Simulation summary

Nb$_2$IrGa$_3$ [P6$_3$/mmc, no. 194]
functional: r2SCAN meta-GGA
interband ε$_2$ at 0.5 eV: 77
interband ε$_2$ at 0.75 eV: 48
interband ε$_2$ at 1 eV: 36
interband ε$_2$ at 1.25 eV: 31
interband ε$_2$ at 1.5 eV: 28
interband ε$_2$ at 2 eV: 22